Simulation summary

At the GGA-PBEsol level, the neutral C vacancy (site 1 of 3) in trigonal C₃GeSi₃Sn (P3m1) (-1.5% biaxial strain in the (0001) plane of the ordered structure, 32-atom supercell) shows an average outward breathing displacement of the defect's nearest neighbours of -0.272 Å and a max. displacement of host atoms of 1.273 Å. At the r²SCAN level, the (100) face of orthorhombic Cd₃S₂Se (Imm2) (t_film = 6.3 Å) shows a mean nearest-neighbour (NN) spacing of 2.508 Å, a film thickness (nucleus to nucleus) of 4.654 Å and a minimum interatomic distance of 2.461 Å. At the PET-OMat-S (machine-learned potential) level, the (010) face of orthorhombic CoNiSi₂ (Pmc2₁) (t_film = 5.8 Å) shows a surface energy σ of 2.89 J/m2. At the SevenNet-0 (machine-learned potential) level, Pb3Sn3S3TeSe2 (Cm) shows a formation energy from the elements of -0.46 eV atom⁻¹. According to GGA-PBEsol, the (110) surface of HfSnO4 (I41md) (9.6 Å film) has a conduction band minimum below the vacuum level of 5.52 eV. According to DFT-LDA, a two-dimensional crystal of monoclinic BaF₈PbSn₂ (C2/m) (1-layer slab) (remark: doubtful: it includes the strain energy of another functional's geometry) has a formation energy from the elements of -2.75 eV atom⁻¹. At the RPBE level, the (0001) face of α-zirconium (P6₃/mmc) (t_film = 10.2 Å) shows a surface energy σ of 1.51 J/m2. As measured, Zr (α (hcp), P63/mmc) has a mean surface energy of 1.9 J/m². At the DFT-LDA level, WMoS2Se2 (Cm) shows an electron band mass of 0.57 m0.